Calculated properties

compound  system  method  remark  result
α-quartz SiO2(10-10) with 7.6 vicinal silanols per nm²  Al atom (bonded to 2 C and Cl, and to O of the surface) of intact adsorbed AlMe2Cl, coverage 0.76 per nm²  r2SCAN ΔSCF on r2SCAN+rVV10 geometries  its lab check passed, but had no case like this; its calibration, in a metal, may not carry over  core-level Al 2p3/2 binding energy (from the vacuum level of the adsorbate-free surface, calibrated to one measured line) 79.05 eV
HCOOH* dissociating to HCO* + OH* on Rh(211) carrying 1.7 preadsorbed (Cp) per square nanometre  slab cell with a surface area of 1.78 nm²  r2SCAN+rVV10//rev-vdW-DF2  the same calculation in rev-vdW-DF2 missed its lab check on clean surfaces' barriers; the search may have missed a lower arrangement of the layer; the slab's lower magnetic state isn't used  activation barrier from the adsorbed reactant 0.57 eV; reverse activation barrier from the separately adsorbed products 1.22 eV
zircon-type HfSiO4  Si-on-Hf antisite complexed with a Si-on-Hf antisite, in the q = -2 charge state  DFT (r2SCAN)  such values missed their lab check; the frozen core may make Si's shifts 10 to 20% too large  initial-state Si 2p binding-energy shift from the perfect crystal (one atom 0.7 Å from the defect's centre) -0.04 eV; initial-state Si 2p binding-energy shift from the perfect crystal (one atom 2.1 Å from the defect's centre) -0.33 eV; initial-state Si 2p binding-energy shift from the perfect crystal (one atom 3.9 Å from the defect's centre) -1.06 eV; initial-state Si 2p binding-energy shift from the perfect crystal (one atom 4.3 Å from the defect's centre) -1.14 eV
a shorted capacitor of polar (Pca21) ZrO2 (001) between Zr(0001) electrodes  8 cation planes thick, hcp Zr strained to fit the film, abrupt single-domain model, polarization counted from cubic fluorite  PBEsol on r2SCAN+rVV10 geometries  not checked against measurements; the electrode is strained by up to 6.2%; an electrode reconstructed  out-of-plane electric field in the film (negative if it opposes the polarization) -0.8 MV/cm
SiH2I2* dissociation into SiH2I* and I* on Si-terminated NbSi2(10-12) with 16.9 preadsorbed Nb atoms per nm²  slab cell with a surface area of 1.53 nm²  harmonic transition-state theory on r2SCAN+rVV10//rev-vdW-DF2  the same calculation in rev-vdW-DF2 missed its lab check on clean surfaces' barriers; the surface itself rearranges; the layer rearranges into a lower form than its reference; an adsorbed state may be short-lived; the layer has a lower arrangement that the search missed; the layer is metastable; no saddle, as the path falls straight to the products; may be too fast, as any rise to the separated fragments isn't counted; a reactant or product has no intact minimum; further bonds break past the saddle  log10 of the backward rate constant in s⁻¹ (300 °C, per site at unit coverages) -22.0
initially clean Si(111)-(2×2) adatom–rest-atom surface after adsorption of 10.4 Br atoms per nm²  1.53 nm² slab cell  r2SCAN+rVV10  a rebuilt layer, which a real surface needn't reach; this method missed its lab check on level shifts  highest occupied level of the slab's upper half (relative to vacuum) -5.86 eV; lowest unoccupied level of the slab's upper half (relative to vacuum) -4.70 eV
amorphous indium-zinc oxide (1:1 In:Zn)  In atom (bonded to 6 O; to 5 O without the defect; 2.89 Å from the defect) at interstitial H (charge +1; as a hydroxyl; nearest metals In at 2.6 Å, In at 2.7 Å, In at 2.7 Å, In at 2.8 Å and In at 2.9 Å)  HSE06 on r2SCAN geometries  such values missed their lab check, which had only other elements; a learned potential made the glass; the sign means little, as η is near 1  quadrupole coupling C_Q of ¹¹⁵In -180 MHz
hydroxylated (0001) surface of hexagonal La2O3 with 10.0 OH groups per nm²  Mo atom (bonded to 2 O and 2 Cl, and to 2 O of the surface) of intact adsorbed MoO2Cl2, at a coverage of 0.83/nm²  r2SCAN on r2SCAN+rVV10 geometries  one of several forms of this termination; the surface is metastable, as it has a lower form; partly dissociated, with a bond stretched by over 18%; a bond of the surface opens  Bader charge of Mo (ground state) 2.60 e
amorphous In-Ga-Zn-O (In:Ga:Zn = 1:3:6)  Ga atom (bonded to 4 O at 1.83 to 1.87 Å), sample 5, generated by quenching, no defect introduced  HSE06 on r2SCAN geometries  such values missed their lab check; a learned potential made the glass  quadrupole coupling C_Q of ⁷¹Ga -13.4 MHz
Ge(110) surface with each topmost Ge atom bonded to one H atom  etch step (*Ge)GeF3 → *GeF + GeF2(g) (GeF2 leaving; once the site has reacted with 2 HF), A_cell = 1.36 nm²  transition-state theory on HSE06-D3(BJ)//r2SCAN+rVV10  r2SCAN+rVV10 missed its lab check on barriers  log10 of the rate constant of crossing the barrier in s⁻¹ (25 °C) -0.2; log10 of the rate constant of crossing the barrier in s⁻¹ (250 °C) 5.6; log10 of the rate constant of crossing the barrier in s⁻¹ (600 °C) 8.7
amorphous In-Ga-Zn-O (In:Ga:Zn = 1:4:1)  12 non-hydroxyl O atoms (those within 4 Å of the defect) at interstitial H (charge -1; as a hydroxyl; nearest metals Ga at 2.3 Å, Ga at 2.4 Å, Ga at 2.6 Å, Ga at 2.7 Å and Ga at 2.8 Å)  DFT (r2SCAN)  not checked against measurements; a learned potential made the glass; metals trap two of the electrons, and in HSE06 such forms are almost never as stable as charge +1; includes a lasting rearrangement of the glass; without the cell's charged background, about 0.2 eV higher per unit of positive charge  mean initial-state O 1s binding-energy shift (relative to the same atoms without the defect) 0.01 eV
ring cleavage of surface-bound cyclo[CCHCHCHCHCH] to give the open-chain species CHCHCHCHCCH* on Cu(111)  -  harmonic transition-state theory on r2SCAN+rVV10//rev-vdW-DF2  the same calculation in rev-vdW-DF2 missed its lab check on barriers  log10 of the forward rate constant in s⁻¹ (200 °C) -10.7; log10 of the forward rate constant in s⁻¹ (300 °C) -6.6; log10 of the forward rate constant in s⁻¹ (400 °C) -3.7; log10 of the backward rate constant in s⁻¹ (300 °C) 4.1
amorphous Zn2SiO4  reaction Si-O + H2 → Si-H + H-O of one molecule with one Si-O bond, at one 1.62 Å bond picked for a low transition state, with the attacked Si bonded to 4 O, and the leaving O to 1 Si and 2 Zn at angles of 120° and 141° to the bond  transition-state theory on r2SCAN+rVV10  not checked against measurements; a learned potential made the glass; other bonds change too; reducing the cations instead may be far more favourable; rough, as the saddle's unstable mode wasn't resolved; the attacked bond doesn't fully break; no tunnelling or back reaction  log10 of the prefactor in s⁻¹ (including the zero-point term, 25 °C) 11.5; log10 of the prefactor in s⁻¹ (including the zero-point term, 400 °C) 11.8; log10 of the prefactor in s⁻¹ (including the zero-point term, 900 °C) 11.8
baddeleyite (ZrO2)  substitutional Ge on the Zr site complexed with the O self-interstitial, charge +1, spin 1/2, about C1 symmetry, nucleus: Zr with 8 O at 2.05 to 2.84 Å, 2.84 Å from the atom with the most spin  hybrid DFT (HSE06)  the isotropic part is numerically unsure by about 3 MHz; the isotropic part lacks core polarization  principal ⁹¹Zr hyperfine value (smallest in size) 3.25 MHz; principal ⁹¹Zr hyperfine value (middle in size) 3.51 MHz; principal ⁹¹Zr hyperfine value (largest in size) 3.95 MHz
CO adsorbed on Mo(110) precovered with 6.2 Br per nm²  1.12 nm² cell  rev-vdW-DF2  this method missed its lab check on clean surfaces  adsorption energy (negative if bound) -1.89 eV; change in adsorption energy from the clean surface (positive if weaker) 0.09 eV
H interstitial close to the Ge(111)/GeO2 interface  2.2 Å into the amorphous GeO2 from interface 1, bonded to 1 O at charge +1, bonded to 1 O at charge -1, Fermi level at the VBM of Ge, against H2 molecules  HISS  one site in one model; the H stays a proton, with its electrons on the stack's own atoms; not checked against measurements  formation energy (charge 0) 0.67 eV; formation energy (charge -1) 1.48 eV